Calculations on RbAlCl4 (Fddd) with r²SCAN+rVV10 yield a mean atomic volume of 31.8 Å3/atom.